HSE06 ΔSCF run on Si0.75Ge0.25(001) channel strained to Si with HfO2/SiO2 as gate dielectric, Si atom (bonded to 1 O at 1.65 Å and 3 Si at 2.38 to 2.50 Å; 1.3 Å from the defect's centre; 0.4 Å into the Si0.75Ge0.25 from the Si0.75Ge0.25/SiO2 interface at the channel's upper face) at an O vacancy (charge 0; at the Si0.75Ge0.25/SiO2 interface at the channel's upper face) in a stack (remark: atoms' shifts narrowly missed their lab check; one small model of the interface; the alloy is an ordered stand-in; the frozen core made Si's shifts 12% too large in test molecules) finished: EB(Si 2p) − ⟨EB⟩(Si 2p inside defect-free Si0.75Ge0.25) = 1.19 eV
HSE06 (partly with r2SCAN force constants) + T-matrix and Boltzmann transport run on sapphire (alumina), As in an interstitial position (As(i)), defect charge +3, conc. 1E20 cm-3, w/o free-carrier scattering, directional avg. (remark: the same calculation in r2SCAN missed its lab check on dopants that give free carriers; the defect's scattering is probably a little low) finished: lattice thermal conductivity at 300 K with a boundary scattering length of 20 nm = 9.03 W/(m K), lattice thermal conductivity at 300 K with a boundary scattering length of 100 nm = 13.5 W/(m K), lattice thermal conductivity at 300 K with a boundary scattering length of 1000 nm = 19.9 W/(m K)